DFT results

Formula	Space group	System	Theory	Remark	Result
Ga₆As₅Sb	Pmm2, no. 25	-	AM05	-	theoretical ε(lowest unoccupied) − ε(highest occupied) 0.058 eV
Ti₃C	Immm, no. 71	-	DFT (r2SCAN)	-	average volume per atom 14.6 Å³/atom
Rb₂MgCdF₆	Fm3̄m, no. 225	(110) surface plane, 6.0 Å thin film	hybrid DFT (HSE06)	-	electron affinity χ 2.90 eV
FrTlCl₃	-	slab cut parallel to the (110) plane, with a thickness of about 8 Å	HSEsol	-	electron affinity χ 4.27 eV
Sr2FeAlO6	P4/mmm	Zn substituting for Al, 1 in 4	DFT-PBEsol	doubtful	DOS near EF (about ±0.4 eV) 0.407 states/eV per atom; spin polarisation in the vicinity of the Fermi level -7.50 %; total spin magnetic moment of the cell 13.55 Bohr magnetons
Fe₅Ni₆Cu	Cmmm, no. 65	(010) surface plane, 15.8 Å thin film	DFT-PBEsol	-	work function 4.79 eV
Pt₂Ni₃	I4/mmm, no. 139	(101) surface plane, 5.3 Å thin film	DFT (r2SCAN)	-	spin polarisation in the vicinity of the Fermi level -54.89 %; maximum atom-resolved spin moment 1.005 Bohr magnetons
LiBa3SrB3N6	R-3m	-	DFT-PBEsol	-	formation enthalpy -1.10 eV/atom
W₂MoS₄Se₂	P6̄m2, no. 187	substitutional Bi impurity at the Mo site, 1 in every 4 substituted	HSE06+D3(BJ)	-	theoretical largest eigenvalue gap in the neighborhood of the Fermi level 0.359 eV; theoretical ε(lowest unoccupied) − ε(highest occupied) 0.000 eV
fluorite-type cobalt disilicide	-	substitutional Ti impurity at the Co site, 1 in every 8 substituted	hybrid DFT (HSE06)	-	energy of substitution 1.18 eV
Sr₂BiI	-	slab cut parallel to the (112̄0) plane, approximately 10 Å thick, indexed in the unit cell of the ordered structure	DFT (r2SCAN)	-	ionization energy 3.75 eV
Co₅Ag₃	Cmmm, no. 65	-	hybrid DFT (HSE06)	-	net spin moment 1.24 μB per atom
InSnBi	I4mm, no. 107	(100) surface plane, 3.6 Å thin film	DFT (r2SCAN)	-	mean nearest-neighbor separation 3.091 angstrom; slab thickness between the outermost nuclei 2.530 angstrom; shortest interatomic distance d_min 3.061 angstrom
Cu₂InMnSe₄	I4̄2m, no. 121	substitutional Co impurity at the Mn site, 1 in every 4 substituted	DFT (r2SCAN)	-	DOS near EF (about ±0.4 eV) 0.417 states/eV per atom; spin polarisation in the vicinity of the Fermi level 51.68 %; total spin magnetic moment of the cell 14.04 Bohr magnetons; maximum atom-resolved spin moment 4.234 Bohr magnetons
ordered PtSe₁.₅S₀.₅	P2/m, no. 10	-	HSE06+D3	-	average bond length from S to its 3 closest atoms 2.393 angstrom; average bond length from Se to its 3 closest atoms 2.488 angstrom
Ga₃AlP₃Sb	Amm2, no. 38	substitutional Sn impurity at the Al site, 1 in every 4 substituted	r2SCAN+rVV10	-	energy of substitution 1.92 eV
Zr₃NiO	Cmcm, no. 63	-	DFT-PBEsol	-	DOS near EF (about ±0.4 eV) 0.688 states/eV per atom
Ba₂LaSbO₆	C2/m, no. 12	-	DFT (r2SCAN)	-	a 10.55 angstrom; unit cell dimension b 6.094 angstrom; c 6.152 angstrom
PtPd₆Au₂	C2/m, no. 12	(100) surface plane, 8.3 Å thin film	DFT (r2SCAN)	-	work function 5.04 eV
SrMoF₆	Fm3̄m, no. 225	(001) surface plane, 13.0 Å thin film	MACE-MPA-0 (machine-learned potential)	-	E_surf 0.32 J/m2
InGa₃Al₄N₈	P1, no. 1	neutral interstitial In, 32 atoms/cell	DFT (r2SCAN)	-	theoretical largest eigenvalue gap in the neighborhood of the Fermi level 0.717 eV; theoretical ε(lowest unoccupied) − ε(highest occupied) 0.296 eV
Cs₂BiF₆	Fm3̄m, no. 225	(111) surface plane, 16.1 Å thin film	DFT (r2SCAN)	-	work function 5.62 eV
HoNi₂Ge₂	I4/mmm, no. 139	(100) surface plane, 4.0 Å thin film	DFT-PBEsol	not the ground state	mean nearest-neighbor separation 2.378 angstrom; slab thickness between the outermost nuclei 2.627 angstrom; shortest interatomic distance d_min 2.299 angstrom
YWO₄	C2/c, no. 15	-	DFT (r2SCAN)	-	a 6.764 angstrom; unit cell dimension b 10.99 angstrom; c 5.037 angstrom
Pb₄STe₂Se	I4/mmm, no. 139	-	MS1	-	directionally averaged hole effective mass (harmonic mean) 0.134 m₀
Ba₂ThCu₂Se₅	C2/m, no. 12	(010) surface plane, 8.4 Å thin film	hybrid DFT (HSE06)	-	E_surf 0.60 J/m2
L21 ScAu₂Al	-	neutral Al-on-Sc antisite defect, 32 atoms/cell	mBEEF	-	DOS near EF (about ±0.4 eV) 0.388 states/eV per atom
triiron aluminide	P4/mmm, no. 123	substitutional Cu impurity at the Fe site (next to 4 Al and 10 Fe), 1 in every 24 substituted	DFT-PBEsol	-	DOS near EF (about ±0.4 eV) 0.986 states/eV per atom; spin polarisation in the vicinity of the Fermi level -17.23 %; total spin magnetic moment of the cell 46.46 Bohr magnetons; maximum atom-resolved spin moment 2.419 Bohr magnetons
Rh₅Pt	P4/mmm, no. 123	(110) surface plane, 3.8 Å thin film	DFT (r2SCAN)	-	E_surf 2.53 J/m2
SrNi2Si	Pmmn	-	PET-OMat-S (machine-learned potential)	-	average volume per atom 18.6 Å³/atom
ScSb₃Se₄Te₂	Pm, no. 6	ultrathin sheet, thickness of 2 layers	r2SCAN+D3(BJ)	doubtful	electron affinity χ 3.66 eV
ScNiSn	Pnma, no. 62	(100) surface plane, 13.2 Å thin film	DFT (LDA)	-	DOS near EF (about ±0.2 eV) 0.635 states/eV per atom